Computed values

Within DFT-HSE06, a neutral vacancy on the Na sublattice in bismuth sodium titanate in P4mm (relative to the pure elements, supercell of 40 atoms) (remark: doubtful: it includes the strain energy of another functional's geometry) is found to have a formation energy of 5.2 eV. A sheet of Na2UI6 in R-3 (2 layers) was studied in TASK, where its total magnetic moment per atom equals 0.2 Bohr magnetons per atom.